Calculated properties

| formula | theory | barrier height for holes going from the film to the substrate [eV] | barrier height for electrons going from the substrate to the film [eV] |
|---|---|---|---|
| Pb2OClF(111)/K2PtS2(011) | r²SCAN+rVV10 with HSE06 band edges | -1.65 | -0.718 |
| Ca2Ta2O7(110)/Si(110) | r²SCAN+rVV10 with HSE06 band edges | -2.33 | 0.270 |
| RbBr(100)/IrF3(10-11) | r²SCAN+rVV10 with HSE06 band edges | -1.98 | 0.145 |
| P63/mmc WS2(0001) on C2/m Zn2V2O7(110) | r²SCAN+rVV10 with HSE06 band edges | 2.69 | 0.738 |
| Sr2TiO4(110)/hexagonal CdSe(11-20) | r²SCAN+rVV10 with HSE06 band edges | -1.61 | 0.467 |
| LaCuOSe(102)/tetragonal BaTiO3(100) | r²SCAN+rVV10 with HSE06 band edges | 2.38 | 1.72 |
| Ge3N4(10-10)/AlInP2(100) [zincblende (110)] | r²SCAN+rVV10 with HSE06 band edges | -1.42 | 0.219 |
| As2Te3(001)/Bi2Se3O10(100) | r²SCAN+rVV10 with HSE06 band edges | 4.10 | 0.0733 |
| ThSe2(101)/As2Se3(010) | r²SCAN+rVV10 with HSE06 band edges | -0.668 | -1.58 |
| CuAlS2(101)/BaSrTi2O6(100) [perovskite (110)] | r²SCAN+rVV10 with HSE06 band edges | 2.38 | 2.21 |
| Pmmm KAuO2(010) on C2/m Al2O3(100) | r²SCAN+rVV10 with HSE06 band edges | 3.95 | 0.213 |
| Im-3 IrAs3(110) on Fm-3m BaF2(110) | r²SCAN+rVV10 with HSE06 band edges | 5.95 | -2.16 |
| GaSb(110)/CaF2(110) | r²SCAN+rVV10 with HSE06 band edges | 5.65 | -3.22 |
| P3121 Se(10-10) on C2/c BiVO4(11-1), fit 2 | r²SCAN+rVV10 with HSE06 band edges | 1.03 | -0.529 |
| MgF2(110)/GaSb(110) | r²SCAN+rVV10 with HSE06 band edges | -6.70 | 2.32 |
| Sc2S3(001)/La2Zr2O7(110) | r²SCAN+rVV10 with HSE06 band edges | 1.82 | -1.79 |